Calculated properties

compound, space group, case, functional, remark, result
gas-phase ion-pair formation e⁻ + GeF(dmamp) → Ge(dmamp)⁺ + F⁻ + e⁻, -, dmamp: 1-dimethylamino-2-methyl-2-propoxo, B2GP-PLYP-D3(BJ)//ωB97X-D3(BJ), not checked against measurements, thermodynamic threshold energy at 0 K 7.45 eV
InGaZnO4 with an amorphous structure, -, "O atom (bonded to 2 In and 1 Ga at 1.85 to 2.08 Å), defect-free quenched configuration #8", LAK on r2SCAN geometries, such values missed their lab check; a learned potential made the glass, C_Q(¹⁷O) 4.17 MHz
monoclinic HfO2, #14, "scandium dopant on a hafnium site, net magnetization 2 μB (q = +1), 1 μB (q = 0)", DD-r2SCAN, the same atoms are lower as another defect; the host itself traps this carrier about as well, (+/0) defect level above the top of the valence band 0.76 eV; (+/0) defect level below the bottom of the conduction band 5.82 eV
"stack of α-In2Se3-type Ga2Se3 (fourfold side down), α-In2Se3-type Ga2Se3 (fourfold side up) and α-In2Se3-type Ga2Se3 (fourfold side up) (bottom to top) in AbBcA BaCcB CbAaC stacking", -, "stacking listed bottom to top, anions in uppercase", rev-vdW-DF2 with spin-orbit coupling, "not checked against measurements; rough, as the gap is nearly or fully closed", mean on-site electrostatic potential of layer 2 with respect to that of layer 1 (layers labeled from the bottom) -4.2 mV; mean on-site electrostatic potential of layer 3 with respect to that of layer 2 (layers labeled from the bottom) 854.4 mV